Calculated properties

The (110) surface of CoNi2Cu (P4/mmm) (5.2 Å film) was studied in HSE06 (remark: doubtful: the run may have ended in a false, metastable or unconverged electronic or spin state), where its work function Φ equals 4.40 eV.

Te substituting for Al in Al2O3 (Pbcn) (6.25% Te) was studied in mTASK, where its net spin magnetization integrated over the cell equals 0.995 μB and its largest atomic spin magnetic moment equals 0.487 μB.

Within LDA, a (11-20)-oriented slab of InHf4C2Sb (~8 Å thick, indexed on the ordered crystal's axes, outermost Sb replaced by Bi) is found to have a work function Φ of 3.58 eV.

The (10-10) surface of Zr2VCo3 (P63/mmc) (8.7 Å film) was studied in PBEsol, where its DOS within ~0.2 eV of E_F equals 1.343 states/eV per atom.

Within optPBE-vdW, a neutral O interstitial in HfTaNbC3 (P3m1) (48-atom cell) is found to have a DOS within ~0.4 eV of E_F of 0.374 states/eV per atom.

Sn5Sr3 (Cmcm, No. 63) was studied in LAK (remark: doubtful: it includes the strain energy of another functional's geometry), where its formation enthalpy equals -0.47 eV per atom.

Within SevenNet-l3i5+D3(BJ) (machine-learned potential), CuYS2 (P3m1, No. 156) is found to have an elastic constant C44 of 13.17 GPa, a ν_VRH of 0.371, an aggregate compressional wave velocity V_P of 5.050 km/s, a transverse sound velocity v_t of the polycrystalline aggregate of 2.285 km/s and a Θ_D (elastic) of 284.3 K.

Ru substituting for Zn (site 2 of 4) in 8H-ZnS (P63mc) (1 in 24) was studied in r2SCAN, where its lattice parameter a equals 3.806 Å, its length of lattice vector c equals 24.97 Å, its mean dopant–neighbour distance over the 4 closest atoms equals 2.339 Å and its atomic volume change ΔΩ/Ω_0 equals 0.066 %.

Sn2Ge2SSe7 (Pm) was studied in HSE06+D3(BJ), where its theoretical largest E_g near the Fermi energy equals 0.741 eV and its theoretical occupied-unoccupied gap equals 0.741 eV.

Zn5Ir2La5 (C2/m, No. 12) was studied in PET-OMat-S (machine-learned potential) (remark: without LO-TO splitting), where its highest optical phonon frequency at Γ equals 199 cm⁻¹.

the AgSbS2(001) surface (P2/c, No. 13) (5.4-Å-thick slab) was studied in PBEsol, where its E_surf equals 0.24 J m⁻².

Within LDA, neutral antisite gallium on the arsenic sublattice (Ga_As) in ordered Ga0.2Al0.8P0.8As0.2 (R3m, No. 160) (70-atom supercell) is found to have a net spin magnetization integrated over the cell of 0.000 μB and a largest atomic spin magnetic moment of 0.000 μB.